First-principles data

When C_i near the nitrided SiO<sub>2</sub>/4H-SiC(11-20) interface (located 0.1 Å from interface 2 within a-SiO<sub>2</sub>, at q = +2 bonded to 1 H + 1 N + 1 Si, at q = -2 bonded to 1 O + 2 Si) is calculated with HSE (remark: one site in one model; the defect moves or rebonds away from this site), the net spin moment (charge state +2) is 0.00 μB, the length of the C atom's shortest bond, to H (charge state +2) is 1.106 Å and the intrinsic atomic orbital (IAO) charge of the C atom (charge state +2) is -0.17 e.